Calculated properties

* monoclinic hafnium oxide [P2₁/c], (C_O–Sr_Hf) defect complex, q = -2, 3-coordinate O site, point group C1: RPBE at r²SCAN's lattice bond length C-O (at the defect) 1.635 Å
* beta-Ga2O3 [C2/m], C on O's site, charge 0, at a 3-fold site of O, Cs symmetry: HSE06 at r²SCAN's lattice bond length C-O (at the defect) 1.577 Å
* low quartz (silica), (As_Si–C_O) defect complex, C1 geometry, q = 0: DFT (r2SCAN) bond length C-O (at the defect) 1.360 Å, net spin moment 1 μB
* Ir(111), with a quarter layer of O in fcc hollows (2×2), C atom (in C4O4W; bonded to O and W, and to Ir of the surface) of reacted W(CO)6 (split into C4O4W (on Ir and O) and 2 × CO (on Ir)), coverage 0.98 per nm²: r²SCAN+rVV10 (remark: other products may be lower) bond length C-O 1.17 Å, bond length C-W 2.15 Å, bond length C-Ir (to the surface) 2.05 Å, height above the adsorbate-free surface's top heavy atom 1.0 Å
* pristine Ru(0001), C atom (bonded to O and W; one of 3 alike) of intact adsorbed W(CO)6, surface concentration Γ = 0.99 nm⁻²: r²SCAN+rVV10 (remark: at best metastable, as a reacted form is lower) bond length C-O 1.14 Å, bond length C-W 2.01 Å, height above the adsorbate-free surface's top heavy atom 3.5 Å
* pristine Mo(110), C atom (in CO; bonded to O, and to 3 Mo of the surface; one of 2 alike) of the adsorbed product of the step Co(C5H5)(CO)* → Co(C5H5)* + CO* (earlier: CoCp(CO)2 dissociates at its bond to CO), surface concentration Γ = 0.89 nm⁻²: r²SCAN+rVV10 (remark: the product may have lower forms) bond length C-O 1.27 Å, shortest bond length C-Mo (to the surface) 1.96 Å, longest bond length C-Mo (to the surface) 2.33 Å, height above the adsorbate-free surface's top heavy atom 1.4 Å
* clean (0001) face of Al₂O₃ in the alpha phase, C atom (bonded to O, and to Al of the surface) of intact adsorbed CO, surface concentration Γ = 0.73 nm⁻²: r²SCAN+rVV10 bond length C-O 1.12 Å, bond length C-Al (to the surface) 2.15 Å, height above the adsorbate-free surface's top heavy atom 2.3 Å
* amorphous Si₃N₄ slab terminated by NH₂ (4.3 nm⁻²) and NH (4.3 nm⁻²), C atom (in C6O6W; bonded to O and W; 4.3 Å above the adsorbate-free surface's top heavy atom) of reacted W(CO)6 (inserted into a surface Si-N bond), surface concentration Γ = 0.86 nm⁻²: r²SCAN+rVV10 (remark: one small patch, and a learned potential made the glass; the surface is metastable, as it has a lower form; other products may be lower) bond length C-O 1.15 Å, bond length C-W 2.03 Å
* bare NiSi (010) substrate (Pnma axes, b < a, c), C atom (in C2H3O; bonded to O and C, and to Si and Ni of the surface) of reacted acetic acid (split into C2H3O (on Ni and Si) and OH (on Si)), surface concentration Γ = 0.89 nm⁻²: r²SCAN+rVV10 (remark: the thin slab distorts; the surface is metastable, as it has a lower form; other products may be lower) bond length C-O 1.37 Å, bond length C-C 1.50 Å, bond length C-Si (to the surface) 1.86 Å, bond length C-Ni (to the surface) 2.21 Å, height above the adsorbate-free surface's top heavy atom 1.4 Å
* pristine Cu(111), C atom (bonded to O and W; one of 4 alike) of intact adsorbed W(CO)6, surface concentration Γ = 1.14 nm⁻²: r²SCAN+rVV10 (remark: at best metastable, as a reacted form is lower) bond length C-O 1.14 Å, bond length C-W 2.06 Å, height above the adsorbate-free surface's top heavy atom 2.9 Å
* Si(100)-(2×1), with one H on each dimer atom, C atom (in C3CoNO4; bonded to O and Co; one of 3 alike) of reacted Co(CO)3(NO) (inserted into a surface Si-Si bond), coverage 0.85 per nm²: r²SCAN+rVV10 (remark: other products may be lower) bond length C-O 1.14 Å, bond length C-Co 1.77 Å, height above the adsorbate-free surface's top heavy atom 3.1 Å